Computed values

Formula & Space group & System & Theory & Remark & Result \\
\hline
delta-WN & P-6m2 & As substituting for N, 1 in 18 & HSE12s & doubtful: the cells may differ in a second way, such as a distortion that only some of them made, so their differences needn't come from the stated change & electronic density of states near the Fermi level (within about 0.4 eV) 0.360 states/eV per atom \\
LaTe2S & Cmcm & free-standing 2D crystal, 2-layer stack & r2SCAN+D4 & - & electronic density of states near the Fermi level (within about 0.2 eV) 0.159 states/eV per atom \\
Fe4Co4Ni5 & I4/m & (100) surface, 4.5 Å film & PBEsol & - & surface energy 2.98 J/m^2 \\
Ga3AlP3Sb & Amm2 & Sn on the Al site (Sn_Al), 1 of 4 replaced & PBEsol & - & substitutional energy 1.46 eV \\
Cr5Fe3 & Cmmm & (010) surface, 7.9 Å film & r2SCAN+rVV10 & doubtful: the cells may be in different spin or electronic states, so their differences needn't come from the stated change & electronic density of states near the Fermi level (within about 0.2 eV) 0.893 states/eV per atom; spin polarization near the Fermi level -19.85 %; maximum spin magnetic moment on a single atom 2.876 μ_B \\
Mg-Y-Sc compound Mg3YSc3 & P6_3/m & - & PBEsol & - & atomic volume 24.3 Å³ per atom \\
LiLuTe2 (lithium lutetium telluride) & P-3m1 & (11-20) slab, 8.4 Å thin film & LDA & doubtful: it includes the strain energy of another functional's geometry & surface energy 0.66 J/m^2 \\
Mg6GaAl & P4/mmm & neutral Ga-on-Al antisite, 64-atom cell & PBEsol & doubtful & electronic density of states near the Fermi level (within about 0.4 eV) 0.378 states/eV per atom \\